| crystal | symmetry | method | result |
|---|---|---|---|
| C7H17EuO11 | P-1 | r2SCAN+rVV10 | elastic stiffness constant C11 62.6 GPa; elastic stiffness constant C12 29.6 GPa; elastic stiffness constant C13 22.8 GPa; elastic stiffness constant C22 61.7 GPa; elastic stiffness constant C23 21.0 GPa; elastic stiffness constant C33 32.7 GPa |
| Cs2 H4 Hg2 Pd1 | I4/mmm | r2SCAN | VB1–VB2 splitting 2.56 eV |
| Ag3 Ba1 Sb2 | C2/m | r2SCAN+rVV10 | ħω_p (intraband, unscreened) 2.48 eV; smallest principal value of unscreened ħω_p 1.28 eV; first (lowest) plasmon energy 11.26 eV; solar absorptance of an opaque sample 56 %; VLT (10 nm film) 27 %; spectral width of the hyperbolic regime 0.00 eV |
| Ge1 Pd5 Sc1 | P4/mmm | r2SCAN | incompressibility 161 GPa |